Calculated properties

Calculations on the reaction Mo(CO)6 → Mo(CO)5* + CO at a full inhibitor layer of acetic acid (bound by AcOH + OH* → C2H3O2* + H2O; 3.4 per nm²), less one molecule per cell, on amorphous SiO2 with 4.1×10¹⁴ OH/cm² (surface cell area 1.45 nm², p = 10 Pa) with transition-state theory on rev-vdW-DF2//r2SCAN+rVV10 (remark: not checked against measurements; one patch of a glass that a learned potential made; the slab has a lower form; with estimated vibrations) yield an activation energy of the reaction from the adsorbed state, from the local Arrhenius slope at 250 °C of 1.41 eV, a log k (base 10, k in s⁻¹) for the surface reaction from the adsorbed state at 250 °C of -0.4, a log10 of the reverse rate constant in s⁻¹ at 250 °C of 9.9, an Arrhenius activation energy for desorption of the gaseous product at 250 °C of 0.07 eV, a log10 of the desorption rate constant of the gaseous product in s⁻¹ at 250 °C of 12.8 and a log10 of the fraction of impinging molecules that react at 250 °C of -13.1.